| Compound | Symmetry | Method | Formation energy [eV per atom] |
|---|---|---|---|
| Ru2TiSb | I4/mmm, #139 | GGA-PBE | -0.4 |
| Cd2GeSiAs4 | I-4 | r²SCAN+rVV10 | -0.2 |
| Ba2MnFeO6 | Cc, #9 | r²SCAN+U | -2.3 |
| AuAlTe2 | Ibam | r²SCAN+rVV10 | -0.3 |
| Ca3As4 | Fdd2, #43 | r²SCAN | -1.1 |
| Nb9Cu | R-3m, #166 | GGA-PBEsol | 0.1 |
| Zr4I5Br3 | Pm, #6 | HSEsol | -1.2 |
| lithium yttrium double tungstate | P2/c, #13 | r²SCAN | -2.7 |